DFT results

CsYCdI6 in P312 by PBE0-1/3 => lowest q = 0 optical phonon frequency ν<sub>opt</sub> (minus sign if imaginary) 25.39 cm^-1
palmierite-type strontium orthovanadate by r²SCAN+D3(BJ)-ATM => lowest q = 0 optical phonon frequency ν<sub>opt</sub> (minus sign if imaginary) -65.80 cm^-1, average ε<sub>∞</sub> 3.610, mean long-wavelength refractive index 1.900, optical birefringence (extraordinary minus ordinary) 0.012